crystal, space group, system, method, midgap formation energy [eV]
Pb2ZrTiO6, "P4mm, no. 99", "Pb on the Zr site (PbZr), in the growth that favours it most", r²SCAN with HSE06 band edges, 0.80